DFT results

According to r2SCAN+rVV10, the (01-12) surface of Y2N (space group P-3m1) has a surface energy σ of 1.23 J/m2.
At the r2SCAN+rVV10 level, Cs2SnO2 (space group P-1) shows a crystallographic density D_x of 5.06 g/cm3, a decomposition energy ΔE_d (compound minus competing phases) of -12 meV atom⁻¹ and an energy of cohesion of 3.70 eV per atom.
According to r2SCAN+rVV10, the (0001) face of hafnium ditelluride (space group P-3m1) has a WF of 4.89 eV.
According to r2SCAN+rVV10, the (10-10) surface of Co3Te8 (space group R-3) has a surface energy σ of 0.53 J/m2.